Computed values

## Sr3Pd2Ag9 in Immm
r²SCAN results
field gradient Vzz (Pd): -3.60 ×10²¹ V/m²
field gradient's asymmetry (Pd): 0.58
quadrupole coupling size (Pd): 57.4 MHz
highest NQR line (Pd): 16.3 MHz

## Ca5MnO6 in C2/m
r2SCAN+U results
field gradient Vzz (Mn): -0.27 ×10²¹ V/m²
field gradient's asymmetry (Mn): 0.57
quadrupole coupling size (Mn): 2.17 MHz
highest NQR line (Mn): 0.617 MHz

## W3Mo in Cmcm
r²SCAN results
field gradient Vzz (Mo): 0.15 ×10²¹ V/m²
field gradient's asymmetry (Mo): 0.87
quadrupole coupling size (Mo): 0.080 MHz
highest NQR line (Mo): 0.022 MHz

## NbW2MoB4 in Amm2
r²SCAN results
field gradient Vzz (Mo): 3.26 ×10²¹ V/m²
field gradient's asymmetry (Mo): 0.52
quadrupole coupling size (Mo): 1.73 MHz
highest NQR line (Mo): 0.497 MHz

## YScAgAu in P4mm
r²SCAN results
field gradient Vzz (Ag): -0.86 ×10²¹ V/m²
field gradient's asymmetry (Ag): 0.00

## Yb2O2(CN2) in P-3m1
r²SCAN results
field gradient Vzz (C): -4.18 ×10²¹ V/m²
field gradient's asymmetry (C): 0.00
field gradient Vzz (O): -0.78 ×10²¹ V/m²
field gradient's asymmetry (O): 0.00
quadrupole coupling size (O): 0.482 MHz
highest NQR line (O): 0.145 MHz

## Y2Rh5Zn2Sb in P4/mbm
r²SCAN results
field gradient Vzz (Y): -5.32 ×10²¹ V/m²
field gradient's asymmetry (Y): 0.04
field gradient Vzz (Zn): -4.87 ×10²¹ V/m²
field gradient's asymmetry (Zn): 0.10
quadrupole coupling size (Zn): 14.4 MHz
highest NQR line (Zn): 4.30 MHz

## Cs2ThBr4Cl2 in C2/m
r2SCAN+rVV10 results
field gradient Vzz (Cs): 0.58 ×10²¹ V/m²
field gradient's asymmetry (Cs): 0.76
quadrupole coupling size (Cs): 0.048 MHz
highest NQR line (Cs): 0.010 MHz
field gradient Vzz (Th): -13.6 ×10²¹ V/m²
field gradient's asymmetry (Th): 0.10

## MgAuGa in P-62m
r²SCAN results
field gradient Vzz (Mg): -0.46 ×10²¹ V/m²
field gradient's asymmetry (Mg): 0.00
quadrupole coupling size (Mg): 2.23 MHz
highest NQR line (Mg): 0.669 MHz
field gradient Vzz (Ga): 5.65 ×10²¹ V/m²
field gradient's asymmetry (Ga): 0.33

## VCr2Ru5 in Fmm2
r²SCAN results
field gradient Vzz (V): 1.49 ×10²¹ V/m²
field gradient's asymmetry (V): 0.65
quadrupole coupling size (V): 1.88 MHz
highest NQR line (V): 0.384 MHz
field gradient Vzz (Cr): 0.66 ×10²¹ V/m²
field gradient's asymmetry (Cr): 0.22

## Cr23C6-type Sc2Ni21B6
r²SCAN results
field gradient Vzz (Sc): 0.00 ×10²¹ V/m²
field gradient Vzz (B): 0.22 ×10²¹ V/m²
field gradient's asymmetry (B): 0.00
quadrupole coupling size (B): 0.219 MHz
highest NQR line (B): 0.109 MHz

## Ag2ZnIn2 in C2/c
r²SCAN results
field gradient Vzz (Ag): 4.58 ×10²¹ V/m²
field gradient's asymmetry (Ag): 0.71
field gradient Vzz (Zn): -3.76 ×10²¹ V/m²
field gradient's asymmetry (Zn): 0.39
quadrupole coupling size (Zn): 11.1 MHz
highest NQR line (Zn): 3.23 MHz

## Ag2NiV2Te6 in P-1
r2SCAN+rVV10 results
field gradient Vzz (V): 1.71 ×10²¹ V/m²
field gradient's asymmetry (V): 0.65
quadrupole coupling size (V): 2.15 MHz
highest NQR line (V): 0.440 MHz

## HfFeNi4 in F-43m
r²SCAN results
field gradient Vzz (Hf): 0.00 ×10²¹ V/m²
field gradient Vzz (Fe): 0.00 ×10²¹ V/m²
field gradient Vzz (Ni): -2.73 ×10²¹ V/m²
field gradient's asymmetry (Ni): 0.00
quadrupole coupling size (Ni): 10.7 MHz
highest NQR line (Ni): 5.35 MHz

## Mg3Rh2Au in Cmmm
r²SCAN results
field gradient Vzz (Rh): 0.64 ×10²¹ V/m²
field gradient's asymmetry (Rh): 0.56

## OsO4 in I-42m
r2SCAN+rVV10 results
field gradient Vzz (O): 4.50 ×10²¹ V/m²
field gradient's asymmetry (O): 0.01
quadrupole coupling size (O): 2.79 MHz
highest NQR line (O): 0.836 MHz

## Gd2YMg3Rh2Pd in Amm2
r²SCAN results
field gradient Vzz (Gd): 4.55 ×10²¹ V/m²
field gradient's asymmetry (Gd): 0.63
quadrupole coupling size (Gd): 140 MHz
highest NQR line (Gd): 74.3 MHz
field gradient Vzz (Y): 2.88 ×10²¹ V/m²
field gradient's asymmetry (Y): 0.69

## Sr3Y3ScTe8 in R-3m
r2SCAN+rVV10 results
field gradient Vzz (Sc): -0.35 ×10²¹ V/m²
field gradient's asymmetry (Sc): 0.00
quadrupole coupling size (Sc): 1.88 MHz
highest NQR line (Sc): 0.403 MHz

## K3Sc2HfTe6 in C2/m
r2SCAN+rVV10 results
field gradient Vzz (Sc): -0.70 ×10²¹ V/m²
field gradient's asymmetry (Sc): 0.02
quadrupole coupling size (Sc): 3.72 MHz
highest NQR line (Sc): 0.797 MHz
field gradient Vzz (Hf): -3.40 ×10²¹ V/m²
field gradient's asymmetry (Hf): 0.04

## KCuThSeS2 in Cmcm
r2SCAN+rVV10 results
field gradient Vzz (K): 0.60 ×10²¹ V/m²
field gradient's asymmetry (K): 0.01
quadrupole coupling size (K): 0.871 MHz
highest NQR line (K): 0.435 MHz
field gradient Vzz (Cu): -1.22 ×10²¹ V/m²
field gradient's asymmetry (Cu): 0.57

## Ag3Zn7Al2 in P2/m
r²SCAN results
field gradient Vzz (Al): 1.25 ×10²¹ V/m²
field gradient's asymmetry (Al): 0.43
quadrupole coupling size (Al): 4.42 MHz
highest NQR line (Al): 1.28 MHz

## Pt6SnSb in P4/mmm
r²SCAN results
field gradient Vzz (Sn): -0.92 ×10²¹ V/m²
field gradient's asymmetry (Sn): 0.00
field gradient Vzz (Sb): 2.13 ×10²¹ V/m²
field gradient's asymmetry (Sb): 0.00
quadrupole coupling size (Sb): 28.0 MHz
highest NQR line (Sb): 8.39 MHz

## Fr2In4O7 in P-31m
r²SCAN results
field gradient Vzz (Fr): -17.9 ×10²¹ V/m²
field gradient's asymmetry (Fr): 0.00

## Ba3In2MoO9 in Immm
r²SCAN results
field gradient Vzz (Mo): 1.23 ×10²¹ V/m²
field gradient's asymmetry (Mo): 0.67
quadrupole coupling size (Mo): 0.653 MHz
highest NQR line (Mo): 0.183 MHz

## InVF6 in P-31c
r2SCAN+U results
field gradient Vzz (In): -2.40 ×10²¹ V/m²
field gradient's asymmetry (In): 0.00
quadrupole coupling size (In): 44.7 MHz
highest NQR line (In): 7.45 MHz
field gradient Vzz (V): 8.12 ×10²¹ V/m²
field gradient's asymmetry (V): 0.00

## Ta6CoGa2 in P-62m
r²SCAN results
field gradient Vzz (Co): 4.16 ×10²¹ V/m²
field gradient's asymmetry (Co): 0.00
quadrupole coupling size (Co): 42.2 MHz
highest NQR line (Co): 9.05 MHz
field gradient Vzz (Ga): 5.39 ×10²¹ V/m²
field gradient's asymmetry (Ga): 0.00

## Tl2CoCr2Se6 in C2/m
r²SCAN results
field gradient Vzz (Cr): 1.20 ×10²¹ V/m²
field gradient's asymmetry (Cr): 0.27
quadrupole coupling size (Cr): 4.37 MHz
highest NQR line (Cr): 2.21 MHz

## Ba6RhP2I3 in C2/m
r2SCAN+rVV10 results
field gradient Vzz (Rh): -0.66 ×10²¹ V/m²
field gradient's asymmetry (Rh): 0.01
field gradient Vzz (P): 1.51 ×10²¹ V/m²
field gradient's asymmetry (P): 0.01

## CaSnSe2F in P4/nmm
r2SCAN+rVV10 results
field gradient Vzz (Ca): 1.27 ×10²¹ V/m²
field gradient's asymmetry (Ca): 0.00
quadrupole coupling size (Ca): 1.26 MHz
highest NQR line (Ca): 0.269 MHz
field gradient Vzz (Sn): -13.6 ×10²¹ V/m²
field gradient's asymmetry (Sn): 0.00

## Y2Rh4Cu2B in I4/mmm
r²SCAN results
field gradient Vzz (Y): -1.35 ×10²¹ V/m²
field gradient's asymmetry (Y): 0.00
field gradient Vzz (Rh): -6.03 ×10²¹ V/m²
field gradient's asymmetry (Rh): 0.99
field gradient Vzz (Cu): -1.10 ×10²¹ V/m²
field gradient's asymmetry (Cu): 0.00

## YZnGa in P6_3/mmc
r²SCAN results
field gradient Vzz (Ga): 4.31 ×10²¹ V/m²
field gradient's asymmetry (Ga): 0.00
quadrupole coupling size (Ga): 17.8 MHz
highest NQR line (Ga): 8.92 MHz

## ZnMnN in Cm
r²SCAN results
field gradient Vzz (Zn): -10.1 ×10²¹ V/m²
field gradient's asymmetry (Zn): 0.09
quadrupole coupling size (Zn): 29.9 MHz
highest NQR line (Zn): 8.96 MHz
field gradient Vzz (Mn): -3.11 ×10²¹ V/m²
field gradient's asymmetry (Mn): 0.35